DFT results

We ran HSE on the (010) surface plane of PbHfS3 (space group Pnma) (3.8 Å thick film) and found that its calculated smallest direct gap is 3.305 eV.
When the (11-20) surface plane of ordered Sn0.25Si0.25Ge0.5 (space group P3m1) (6.2 Å layer with hydrogen surface passivation) is calculated with GGA-PBEsol, the calculated smallest direct gap is 2.110 eV.